Calculated properties

r2SCAN meta-GGA gives an In atom (neighbours O at 2.07, 2.12, 2.13, 2.14 and 2.36 Å; nearest metal Zn at 3.20 Å; 2.57 Å from the defect) at an O vacancy (charge +2; the missing O was bonded to 1 In, 1 Ga and 1 Zn; nearest metals Zn at 2.3 Å, In at 2.6 Å, Ga at 2.7 Å, Zn at 3.2 Å and In at 3.4 Å) in InGaZnO4 in the amorphous phase (remark: such values missed their lab check, which had only other elements; a learned potential made the glass) a quadrupole coupling C_Q of ¹¹⁵In of -153 MHz and a field-gradient asymmetry η of 0.69.